Crystal; Space group; Case; Theory; Remark; Result
Ba2Al2O5; Imma; Cr on Al's site; HSE06; The perfect crystal gains by a distortion that a defect or a carrier set off in another calculation, so it is probably unstable at 0 K, and these numbers are for the undistorted form; "transition level above valence band (+2/+1) 0.98 eV; transition level below conduction band (+2/+1) 3.19 eV; transition level above valence band (+1/0) 1.93 eV; transition level below conduction band (+1/0) 2.23 eV; transition level above valence band (0/-1) 2.81 eV; transition level below conduction band (0/-1) 1.35 eV"
Ti2Ni2GaSb; I-42d; Ti vacancy; r2SCAN with HSE06 band edges; further charges may be stable; "zero phonon line (hole capture at charge -1) 0.39 eV; relaxation energy (hole capture at charge -1) 0.07 eV; emission peak if radiative (hole capture at charge -1) 0.33 eV; emission width at 300 K (hole capture at charge -1) 0.14 eV"
germanium; -; F_{i}–O_{i} complex; HSE06; -; "net spin moment (charge +1) 0 μB; net spin moment (charge -1) 0 μB"
LiBeP; P4/nmm; Yb_{Li}; r2SCAN with HSE06 band edges; -; "unpaired electrons (charge +2) 1; unpaired electrons (charge +1) 0.00"